Q: What does r2SCAN+rVV10 with HSE06 band edges give for SiC(110) [F-43m] deposited on orthorhombic TlF(100)?
A: The valence band step from TlF to SiC is 0.87 eV and the conduction band step from TlF to SiC is -0.40 eV.

Task: estimate the r2SCAN+rVV10 with dielectric-dependent hybrid r2SCAN band edges result for tetragonal Ga2AsP(100) [zincblende (110)] deposited on tetragonal CuGaSe2(110) (remark: not checked against measurements).
Answer: valence band step from CuGaSe2 to Ga2AsP 0.01 eV and conduction band step from CuGaSe2 to Ga2AsP 0.54 eV

Task: estimate the r2SCAN+rVV10 with HSE06 band edges result for P-3m1 Er2O2Se(01-11) on P21/c La2SiO5(10-1) (remark: 4f levels left out).
Answer: valence band step from La2SiO5 to Er2O2Se 2.20 eV and conduction band step from La2SiO5 to Er2O2Se -1.06 eV

Q: What does r2SCAN+rVV10 with HSE06 band edges give for F-43m ZnSe(110) on P-4m2 InGaP2(100) [zincblende (110)], fit 3 (remark: this method missed its lab check)?
A: The valence band step from InGaP2 to ZnSe is -0.62 eV and the conduction band step from InGaP2 to ZnSe is -0.06 eV.